Calculated properties

Q: What does DFT (PBEsol) give for WTaSeTe3 (Pm)?
A: The volume is 24.0 Å3/atom.